CuScSrTe₃ (Cmcm), neutral vacant Cu site, 36-atom supercell, elemental reference states | vdW-DF3-opt1 (remark: doubtful: it includes the strain energy of another functional's geometry) | defect formation energy: 0.3 eV